scalar-relativistic LDA run on free pair of neutral lutetium and tantalum atoms, lowest electronic state found, head-on collision, by centre-of-mass energy (remark: not checked against measurements) finished: classical turning point at 300 eV = 0.965 Å, classical turning point at 1000 eV = 0.747 Å, classical turning point at 3000 eV = 0.570 Å
scalar-relativistic CCSD(T) run on free pair of neutral scandium and iron atoms, lowest electronic state found, head-on collision, by centre-of-mass energy (remark: not checked against measurements; a point of its curve is missing; less sure, as one determinant describes the pair poorly) finished: classical turning point at 3 eV = 1.459 Å